Calculated properties

SnGeTe2 (space group R3m) by r2SCAN+rVV10 → incompressibility 26 GPa